First-principles data

| compound | space group | system | measured | functional | remark | result |
|---|---|---|---|---|---|---|
| (001) Cd$_5$H$_2$F$_{12}$ surface | C2/m, no. 12 | - | - | HSE06, as a correction to r2SCAN+rVV10 | - | IP (HSE06) 10.82 eV; EA (HSE06, most stable surface) 5.36 eV |
| CaNdNiTaO6 | Pc | (010) surface, against: GaAs | - | HSE06, as a correction to r2SCAN+U | 4f levels left out | IP (HSE06) 7.26 eV; electron affinity (EA) from the HSE06 hybrid functional 2.14 eV |
| LiBiF6 | R-3 | (01-12) surface | - | HSE06, as a correction to r2SCAN+rVV10 | - | IP (HSE06) 12.27 eV; EA (HSE06, most stable surface) 6.81 eV |
| (100) NaAgAu$_2$Ti$_2$O$_6$ surface | C2/m, no. 12 | against: water | - | HSE06, as a correction to r2SCAN | - | IP (HSE06) 5.47 eV; electron affinity (EA) from the HSE06 hybrid functional 3.48 eV |
| Bi$_2$O(SeO$_3$)(SeO$_4$) | C2/c, no. 15 | (001) slab | - | HSE06, as a correction to r2SCAN+rVV10 | - | IP (HSE06) 9.46 eV; EA (HSE06, most stable surface) 5.39 eV |
| (0001) MnReSbO$_7$ surface | P$\bar{3}$, no. 147 | - | - | HSE06, as a correction to r2SCAN+U+rVV10 | - | IP (HSE06) 8.75 eV; EA (HSE06, most stable surface) 5.61 eV |
| Al5Si4C4N5 | Cmc21 | (010) surface | - | HSE06, as a correction to r2SCAN+rVV10 | from the mean of two faces 1.6 eV apart; about 0.7 eV less on a face of like energy | IP (HSE06) 5.48 eV; electron affinity (EA) from the HSE06 hybrid functional 1.91 eV |
| (110) Ba$_2$CdO$_3$ surface | Immm, no. 71 | - | - | HSE06, as a correction to r2SCAN+rVV10 | about 0.6 eV less on a face of like energy; the crystal distorts in a learned potential | IP (HSE06) 4.12 eV; EA (HSE06, most stable surface) 2.32 eV |
| Na2BaBi3TcO13 | P-3 | (0001) surface | - | HSE06, as a correction to r2SCAN+rVV10 | - | IP (HSE06) 9.45 eV; EA (HSE06, most stable surface) 6.71 eV |
| (001) CuIn$_4$SbF$_{20}$ surface | P$\bar{1}$, no. 2 | - | - | HSE06, as a correction to r2SCAN+rVV10 | - | IP (HSE06) 12.38 eV; EA (HSE06, most stable surface) 9.19 eV |
| Mn2FeNbO6 | R3 | (11-20) surface | - | HSE06, as a correction to r2SCAN+U+rVV10 | a learned potential puts a cut that couldn't be used 0.29 J/m² lower | IP (HSE06) 6.43 eV; EA (HSE06, most stable surface) 3.67 eV |
| (100) VSbO$_5$ surface | P2$_1$/c, no. 14 | - | - | HSE06, with the vacuum from r2SCAN+rVV10 | - | IP (HSE06) 10.04 eV; electron affinity (EA) from the HSE06 hybrid functional 7.46 eV |
| CsZn2AlTe4 | Ima2 | (100) surface | - | HSE06, as a correction to r2SCAN+rVV10 | - | IP (HSE06) 3.95 eV; EA (HSE06, most stable surface) 1.04 eV |
| (01$\bar{1}$2) ZnMnF$_6$ surface | R$\bar{3}$, no. 148 | - | - | HSE06, as a correction to r2SCAN+rVV10 | - | IP (HSE06) 11.45 eV; EA (HSE06, most stable surface) 6.55 eV |
| ($\bar{1}$12) Y$_2$HfO$_5$ surface | P$\bar{1}$, no. 2 | against: GaAs | - | HSE06, as a correction to r2SCAN | - | IP (HSE06) 7.04 eV; electron affinity (EA) from the HSE06 hybrid functional 1.34 eV |
| (001) scheelite-type erbium orthovanadate surface | - | - | - | HSE06, as a correction to r2SCAN+rVV10 | 4f levels left out | IP (HSE06) 8.39 eV; EA (HSE06, most stable surface) 4.13 eV |
| (110) sphalerite-type cadmium selenide surface | - | - | CdSe (P63mc): electron affinity 4.95 eV (approximate value); CdSe (phase not stated): ionisation energy 6.62 eV (single crystal, (110) face, 1x1 surface) | HSE06, as a correction to r2SCAN+rVV10 | - | IP (HSE06) 6.23 eV; EA (HSE06, most stable surface) 4.65 eV |
| (010) WMoO$_6$ surface | Pmn2$_1$, no. 31 | - | - | HSE06, with the vacuum from r2SCAN+rVV10 | - | IP (HSE06) 9.21 eV; electron affinity (EA) from the HSE06 hybrid functional 6.56 eV |
| (010) AlGe$_2$AsO$_8$ surface | Cmmm, no. 65 | - | - | HSE06, as a correction to r2SCAN | about 0.5 eV more on a face of like energy | IP (HSE06) 9.16 eV; electron affinity (EA) from the HSE06 hybrid functional 5.55 eV |
| (100) tetragonal potassium niobate surface | - | against: water | - | HSE06, as a correction to r2SCAN+rVV10 | about 1.8 eV more on a face of like energy; a learned potential puts a cut that couldn't be used 0.21 J/m² lower | IP (HSE06) 5.62 eV; electron affinity (EA) from the HSE06 hybrid functional 2.71 eV |
| (010) Mg$_3$CdTe$_4$ surface | Pmn2$_1$, no. 31 | against: water | - | HSE06, as a correction to r2SCAN+rVV10 | about 0.4 eV less on a face of like energy | IP (HSE06) 6.28 eV; electron affinity (EA) from the HSE06 hybrid functional 3.23 eV |
| (101) LiCuAl$_2$Se$_4$ surface | I$\bar{4}$, no. 82 | against: water | - | HSE06, as a correction to r2SCAN+rVV10 | from the mean of two faces 0.5 eV apart; about 0.4 eV less on a face of like energy | IP (HSE06) 6.21 eV; electron affinity (EA) from the HSE06 hybrid functional 3.16 eV |